First-principles data

According to HSEsol, the (100) surface of CaRuCoSi2 (space group I-4m2) (12.0 Å film) has a density of states N(E) averaged over approximately EF ± 0.2 eV of 0.379 states/eV per atom.

According to hybrid DFT (HSE06), Ga4Bi3Sb (space group P-43m) (remark: doubtful: it includes the strain energy of another functional's geometry) has an E_form of -0.09 eV atom⁻¹.